{"compound": "the reaction MoO2Cl2* → MoO2Cl* + Cl* on Mo(321) precovered with 16.2 B per nm²", "system": "1.11 nm² cell", "method": "harmonic transition-state theory on rev-vdW-DF2", "remark": "this method missed its lab check on clean surfaces' barriers; it may split as it lands; the barrier may be far too high, as the path may not begin at the reactant's lowest pose; the search may have missed a lower arrangement of the layer; may be too fast, as any rise to the separated fragments isn't counted", "log10(k1/s⁻¹), forward step, T = 200 °C": 5.8, "log10(k1/s⁻¹), forward step, T = 300 °C": 7.1, "log10(k1/s⁻¹), forward step, T = 400 °C": 7.9}
{"compound": "the reaction Ir(CH2CHCHCH2)(Cp)* → Ir(CH2CHCHCH2)* + (Cp)* on Ir(111) precovered with 5.6 CO per nm²", "system": "1.61 nm² cell", "method": "harmonic transition-state theory on optB88-vdW//rev-vdW-DF2", "remark": "the same calculation in rev-vdW-DF2 missed its lab check on clean surfaces' barriers; the saddle is mainly another motion than the bond's breaking; may be too fast, as any rise to the separated fragments isn't counted", "log10(k1/s⁻¹), forward step, T = 200 °C": 0.7, "log10(k1/s⁻¹), forward step, T = 300 °C": 2.6, "log10(k1/s⁻¹), forward step, T = 400 °C": 3.9}